Calculated properties

At the HSE06 on r2SCAN+rVV10 geometries level, monoclinic (P21/c) Hf0.5Zr0.5O2 with Sc on 3.12% of the cation sites and Ta on 3.12% of the cation sites (stress-free, one quasi-random Hf15Zr15ScTaO64 cell) (remark: not checked against measurements) shows a highest occupied electronic level measured from that of the polar Pca2_1 structure, with energies lined up at the anions of 0.02 eV and a CBM relative to the polar Pca21 phase's CBM, anion-aligned of -0.12 eV. According to G₀W₀@r2SCAN + r2SCAN relaxation energies, the titanium interstitial in ferroelectric orthorhombic hafnium oxide (remark: a lower state may be missing; less sure for a partly filled d or f shell; a charge may not be stable; the host's gap may be too narrow; not converged with the cell's size; not checked against measurements) has an ε(+1/0) − Ev of 4.67 eV. At the B2GP-PLYP-D3(BJ)//ωB97X-D3(BJ) level, gaseous Mo(EtCp)⁻ (septet, anion of: (ethylcyclopentadienyl)molybdenum) (remark: the singlet is spin-contaminated, so the true gap may differ much) shows an electronic energy of the singlet relative to the septet of 0.44 eV. At the optB88-vdW//r2SCAN+rVV10 level, the reaction MoOF4 → MoOF3* + F* at a full inhibitor layer of butanethiol (bound by BuSH → C4H9S* + ½ H2; 5.6 per nm²), less one molecule per cell, on pristine (100) surface of TiN (A = 1.78 nm² per cell) (remark: not checked against measurements; the inhibitors move aside, over an unknown barrier; the reference layer relaxed to a lower form) shows a reaction energy before product desorption, relative to the separated reactants of -1.99 eV. According to HSE06 ΔSCF on r2SCAN+rVV10 geometries, a C atom (bonded to 3 H and C; one of 2 alike) of gaseous isopropoxodimethylgallium (GaMe2(OiPr)) (isolated gas-phase molecule) (remark: its lab check passed, but lacked some of these elements) has a C 1s binding energy (referenced to the vacuum level, calibrated to one measured line) of 290.10 eV and a C 1s BE shift from C with 4 bonded H neighbors in CH4 vapor of -0.74 eV. According to PBE0-D3(BJ)//ωB97X-D3(BJ), the formation of RuO(N(CH3)2)F3 and SiH3F from RuOF4 and SiH3N(CH3)2 by gas-phase ligand exchange (remark: not checked against measurements) has an enthalpy of activation at 298 K (singlet pathway, from separated reactants) of -90.6 kJ/mol. According to r2SCAN+rVV10, single Ti atom on freestanding InSe monolayer with one Se vacancy in the top Se layer (as adsorbed, incident from above, supercell with 63 atoms in the sheet) has an energy of the highest occupied state referenced to the atom-side vacuum level of -5.09 eV and a lowest unoccupied eigenvalue aligned to the electrostatic vacuum potential on the atom's side of -4.06 eV. At the ωB97M-V//ωB97X-D3(BJ) level, the gas-phase reaction HfCpCl3 + SiH3NHSiH3 → Hf(N(SiH3)2)CpCl2 + HCl (second reactant: a molecular model of an imide bridge; surface modeled: silicon nitride) (remark: not checked against measurements) shows a heat of reaction ΔH at 298 K of 64.8 kJ/mol, a molar Gibbs energy change on reaction at 100 °C and a pressure of 1 bar of 85.5 kJ/mol, a molar Gibbs energy change on reaction at 200 °C and a pressure of 1 bar of 90.8 kJ/mol, a molar Gibbs energy change on reaction at 300 °C and a pressure of 1 bar of 95.9 kJ/mol and a molar Gibbs energy change on reaction at 400 °C and a pressure of 1 bar of 100.9 kJ/mol.